[ωB97M-V//ωB97X-D3(BJ)] gas-phase ion-pair formation e⁻ + SiH2Et → SiH2⁻ + C2H5⁺ + e⁻ (remark: not checked against measurements): thermochemical threshold at 0 K = 9.49 eV
[B2GP-PLYP-D3(BJ)//ωB97X-D3(BJ)] Cl-atom loss on electron ionization of gaseous WSCl (products: WS⁺ + Cl + 2 e⁻) (remark: not checked against measurements; spin-contaminated): thermochemical threshold at 0 K = 12.21 eV
[CCSD(T)//ωB97X-D3(BJ)] O-atom loss on electron ionization of gaseous InO(OH) (products: In(OH)⁺ + O + 2 e⁻) (remark: not checked against measurements): thermochemical threshold at 0 K = 11.56 eV
[CCSD(T)//ωB97X-D3(BJ)] the gas-phase ion-pair formation e⁻ + WHF2 → WF2⁺ + H⁻ + e⁻ (remark: not checked against measurements; a ground state's spin is unsure): thermochemical threshold at 0 K = 10.33 eV
[ωB97M-V//ωB97X-D3(BJ)] gas-phase ion-pair formation e⁻ + SeH(OEt) → Se(OEt)⁺ + H⁻ + e⁻ (remark: not checked against measurements): thermochemical threshold at 0 K = 10.72 eV
[B2GP-PLYP-D3(BJ)//ωB97X-D3(BJ)] fragmentation of gaseous Rh(SiH3)(CO) into Rh(CO) and SiH3⁻ upon electron capture (remark: not checked against measurements): thermochemical threshold at 0 K = 1.82 eV
[ωB97M-V//ωB97X-D3(BJ)] gas-phase ion-pair formation e⁻ + Hf(tBu)(OMe)3 → Hf(tBu)(OMe)2⁺ + OCH3⁻ + e⁻ (remark: not checked against measurements): thermochemical threshold at 0 K = 9.36 eV
[B2GP-PLYP-D3(BJ)//ωB97X-D3(BJ)] dissociative electron ionisation of an isolated SiBrI2 molecule giving neutral SiBrI, I⁺ and 2 outgoing electrons (remark: not checked against measurements): thermochemical threshold at 0 K = 11.84 eV
[B2GP-PLYP-D3(BJ)//ωB97X-D3(BJ)] gas-phase reaction e + BH2(OH) → OH⁺ + BH2 + 2e (remark: not checked against measurements): thermochemical threshold at 0 K = 19.34 eV
[ωB97M-V//ωB97X-D3(BJ)] gas-phase dissociative electron attachment e⁻ + Hf(OiPr)3 → Hf(OiPr)2 + OiPr⁻ (remark: not checked against measurements): thermochemical threshold at 0 K = 3.11 eV
[r2SCAN-D4//ωB97X-D3(BJ)] gas-phase DEA channel NFBr2 + e⁻ → NFBr⁻ (as loosely bound fragments) + Br (remark: not checked against measurements): thermochemical threshold at 0 K = -0.83 eV
[r2SCAN-D4//ωB97X-D3(BJ)] the gas-phase dissociative ionization e⁻ + Si2H5(NiPr2) → SiH3SiHN(CH(CH3)2)2 + H⁺ + 2 e⁻, parent molecule: (diisopropylamino)disilane (remark: not checked against measurements): thermochemical threshold at 0 K = 17.02 eV